Simulation summary

According to PBEsol on HSE06 geometries, nitrogen on the oxygen site neighboring nitrogen on the oxygen site in ferroelectric orthorhombic HfO2 (charge +3, spin 1/2, on the O site with 3 Hf at a mean 2.10 Å and the O site with 4 Hf at a mean 2.18 Å, about C1 symmetry, nucleus: Hf with 6 O at 1.96 to 2.35 Å and 2 N at 2.21 to 2.70 Å, 2.7 Å from the atom with the most spin) (remark: the electron may be partly the host's own) has a local spin population from Voronoi analysis of 0.034 electrons.

According to HSE06, boron on the carbon site neighboring germanium on the silicon site in 4H-SiC (4H polytype, charge +1, spin 1, on the hexagonal site of Si and the quasi-cubic site of C, about C1 symmetry, nucleus: Si with 3 C at 1.88 to 1.89 Å and 1 B at 1.93 Å, 1.93 Å from the atom with the most spin) (remark: the ground state is unsure) has a local spin population from Voronoi analysis of 0.002 electrons, a s-orbital spin population in the atom's PAW sphere of -0.004 electrons, a p-projected spin magnetization within the atom's PAW sphere of -0.009 electrons and a N_d↑ − N_d↓ in the atom's PAW sphere of 0.010 electrons.